Simulation summary

Compound  Space group  Theory  Density of states within about 0.4 eV of the Fermi level [states/eV per atom]
Ni2SeS3  P-3m1  optB88-vdW  0.436